A Ga_Si-O_i pair in 4H-SiC (most stable geometry for each charge state) was studied in r2SCAN (remark: not checked against measurements), where its lowest principal value of the force dipole tensor at defect charge q = 0 (positive when it dilates the crystal) equals 13.5 eV, its intermediate eigenvalue of the elastic dipole tensor in charge state 0 (positive for lattice expansion) equals 15.4 eV and its largest eigenvalue of the defect force-dipole tensor at charge 0 (positive when the defect expands the lattice) equals 32.7 eV. A C_Al-Si_Al pair in alpha-Al2O3 (most stable geometry for each charge state) was studied in DD-r2SCAN (remark: the supercell may bias an open shell's anisotropy; not checked against measurements), where its lowest eigenvalue of the elastic dipole tensor in charge state +1, with the Fermi level at the VBM (positive for lattice expansion) equals -16.4 eV, its median eigenvalue of Pij for q = +1 and EF = Ev (positive = lattice expansion) equals -16.4 eV and its maximum eigenvalue of the elastic dipole tensor Pij for q = +1 and EF = E_VBM (positive = expansive) equals 8.8 eV.